Calculated properties

Task: estimate the DFT (r2SCAN) result for the Ca-Mg-Al compound CaMg₉Al₃ [C2/m, #12].
Answer: formation energy -0.05 eV per atom

Task: estimate the DFT (r2SCAN) result for a (101̄4)-oriented surface of Ca₃Ni₇B₂ (calcium nickel boride) [R3̄m, #166] (no spin).
Answer: WF 3.13 eV

Q: What does hybrid DFT (HSE06) give for wurtzite gallium mononitride?
A: The calculated minimum direct energy gap is 3.20 eV.
Experimentally, GaN (P63mc) has a band gap of 3.4 eV (wurtzite, at Γ).

Q: What does DFT (r2SCAN) give for V₃Ru₄Si (vanadium ruthenium silicide) [R3̄m, #166]?
A: The μ_0M (r2SCAN) is 0.19 T.

Task: estimate the DFT (r2SCAN) result for the (331) surface of Li2PtGa [F-43m].
Answer: surface energy γ 0.96 J/m2

Q: What does DFT (r2SCAN) give for TiSn2O6 [P42/mnm]?
A: The shear modulus is 104 GPa and the elastic modulus is 270 GPa.

Task: estimate the DFT (r2SCAN) result for a (001)-oriented surface of Ca₅V₃O₁₂ (calcium vanadium oxide) [Pnma, #62].
Answer: surface energy γ 0.74 J/m2

Task: estimate the r2SCAN+rVV10 result for a (001)-oriented surface of MgZnSe₂ (magnesium zinc selenide) [P4̄m2, #115].
Answer: surface energy γ 0.66 J/m2